* tetragonal P42/nmc HfO2 with Gd and Nb substituting 3.12% and 3.12% of the cations, respectively, 0 GPa, Hf30GdNbO64 quasirandom supercell, single configuration: DFT (LDA) (remark: not checked against measurements) mean optical permittivity 5.26
* amorphous InGaZnO_x (In/Ga/Zn molar ratio 3/1/2), In atom (bonded to 5 O; 3.85 Å from the defect) at an O vacancy (charge +2; the missing O was bonded to 3 In and 1 Zn; nearest metals In at 2.4 Å, In at 2.5 Å, In at 2.6 Å, Zn at 2.8 Å and In at 3.5 Å): DFT-r2SCAN (remark: not checked against measurements; a learned potential made the glass; without the cell's charged background, about 0.2 eV higher per unit of positive charge; with the core hole its sign may differ) initial-state In 1s binding-energy shift (relative to its element's mean in the defect-free film) 0.02 eV, initial-state In 1s binding-energy shift (relative to the same atom without the defect) 0.04 eV
* I atom transfer from adsorbed MoOI to the Si-terminated (112) surface of tetragonal MoSi2, leaving MoO*: rev-vdW-DF2 (remark: this method missed its lab check) activation barrier from the adsorbed reactant 0.45 eV
* amorphous SiO2 surface with an OH density of 4.1 nm⁻², (2,4-dimethylpentadienyl)(ethylcyclopentadienyl)ruthenium adsorbed on a full inhibitor layer of trimethoxy(propyl)silane (bound by Si(nPr)(OMe)3 + H* → SiC5H13O2* + CH4O; 2.8 per nm²), less one molecule per cell,, cell footprint 1.45 nm²: HSE06-D3(BJ)//r²SCAN+rVV10 (remark: not checked against measurements; one patch of a glass that a learned potential made; the slab has a lower form) molecular adsorption energy (negative if bound) -0.93 eV
* amorphous InGaZnO_x (In/Ga/Zn molar ratio 3/1/1), O atom (bonded to 2 In and 2 Zn at 1.94 to 2.36 Å), sample 4, generated by quenching, no defect introduced: HSE06 on r²SCAN geometries (remark: such values missed their lab check; a learned potential made the glass) quadrupole coupling C_Q of ¹⁷O -4.96 MHz
* Cl⁻ + WHCl3⁺ ion-pair channel of gas-phase WHCl4 under electron impact: r²SCAN-D4//ωB97X-D3(BJ) (remark: not checked against measurements) thermochemical threshold energy at 0 K 7.60 eV
* gas-phase reaction ZnH(NMe2) → ZnH2 + MeN=CH2: PBE0-D3(BJ) (remark: not checked against measurements) activation enthalpy at 298 K (one step) 169.9 kJ/mol, activation entropy at 298 K and 1 bar (one step) 5 J/(mol K)
* the gas-phase protolysis RhCl(PF3)2 + HCOOH → Rh(HCOO)(PF3)2 + HCl: ωB97M-V//ωB97X-D3(BJ) Eckart tunneling factor at the highest transition state (100 °C) 1, Eckart tunneling factor at the highest transition state (200 °C) 1, Eckart tunneling factor at the highest transition state (300 °C) 1, Eckart tunneling factor at the highest transition state (400 °C) 1
* tungsten disilicide (WSi2) (I4/mmm, No. 139), brittle cleavage parallel to the (103) crystallographic plane, C11b crystal, both fracture surfaces (W+Si)-terminated, layer spacing 2.00 Å at the cleavage plane: RPBE on rescaled r²SCAN geometries (remark: not checked against measurements) relaxed work of separation (both faces together, in the 1×1 cell) 4.44 J/m², rigid work of separation (both faces together, unrelaxed) 4.76 J/m², peak traction (in rigid separation, estimated at r2SCAN's peak opening) 41.7 GPa
* gaseous ZnMe(Me-amd), name: (N,N'-dimethylacetamidinato)(methyl)zinc: ωB97M-V without VV10//ωB97X-D3(BJ) (remark: not checked against measurements) mean static electronic polarizability 15.7 Å³
* gaseous PH(SMe), name: hydrido(methanethiolato)phosphorus: ωB97M-V//ωB97X-D3(BJ) (remark: not checked against measurements) adiabatic ionization energy 7.56 eV
* amorphous InGaZnO_x (In/Ga/Zn molar ratio 2/1/1), O atom (bonded to 1 In and 2 Ga; 2.93 Å from the defect) at an O vacancy (charge +2; the missing O was bonded to 2 In and 2 Zn; nearest metals Zn at 2.2 Å, Zn at 2.4 Å, In at 2.5 Å, In at 2.7 Å and Ga at 2.9 Å): LAK on r²SCAN geometries (remark: such values missed their lab check; a learned potential made the glass; includes a lasting rearrangement of the glass; the sign means little, as η is near 1) quadrupole coupling C_Q of ¹⁷O 4.53 MHz
* gas-phase reaction MoOF4 + Si(OCH3)(OSiH3)3 → MoO(CH3O)F3 + SiF(OSiH3)3, second reactant: a molecular model of a methoxy group; surface modeled: silica: PBE0-D3(BJ)//ωB97X-D3(BJ) (remark: not checked against measurements) activation enthalpy at 298 K (from separated reactants, singlet path) 3.0 kJ/mol
* dissociation of adsorbed Ti(C6H6)2 to adsorbed Ti(C6H6) and C6H6 on Si-terminated TiSi(210) (lattice constants b < c < a): RPBE//rev-vdW-DF2 (remark: this method puts whole depositions too far uphill) reaction energy (each species adsorbed separately) -0.53 eV
* a-In2O3, In atom (bonded to 4 O; 3.71 Å from the defect) at interstitial H (charge -1; as H on metal; nearest metals In at 1.8 Å, In at 2.0 Å, In at 3.1 Å, In at 3.4 Å and In at 3.4 Å): DFT-r2SCAN (remark: such values missed their lab check, which had only other elements; a learned potential made the glass; usually not the lowest form at this charge; includes a lasting rearrangement of the glass) quadrupole coupling C_Q of ¹¹⁵In 125 MHz, field-gradient asymmetry η 0.31
* zinc-blende Ge0.5Si0.5, Pd substitutional on Ge: DFT-HSE06 zero phonon line (hole capture at charge -1) 0.65 eV